DFT results

| compound | space group | functional | remark | result |
|---|---|---|---|---|
| orthorhombic Cs3 O2 S2 Ta1 | #44 | r2SCAN+D3(BJ) | without LO-TO splitting | ω_max(Γ) 854 cm-1 |
| rhombohedral rubidium hexachlorozirconate (Rb₂ZrCl₆) | #148 | HSE06+D3(BJ) | - | theoretical electronic band gap 4.88 eV |